DFT results

We ran GGA-PBEsol on the lanthanum aluminum oxide La3AlO (P4/mmm, no. 123) and found that its volume per atom is 23.8 Å³ per atom.
We ran r2SCAN+rVV10 on KAgGeCl6 (F-43m) and found that its volume per atom is 23.3 Å³ per atom.
When CaZn3Se4 (Pm) is calculated with PET-OMat-S (machine-learned potential), the volume per atom is 26.4 Å³ per atom.
When the barium zirconium tin oxide Ba2ZrSnO6 (I4/m, no. 87) is calculated with mBEEF, the volume per atom is 14.5 Å³ per atom.